DFT results

Task: estimate the LDA result for α-PbO (P4/nmm) ((001) biaxial strain, ε<sub>∥</sub> = -1.5%, ε<sub>⊥</sub> = 0).
Answer: lowest optical phonon at the zone centre (negative if imaginary) 93.20 cm⁻¹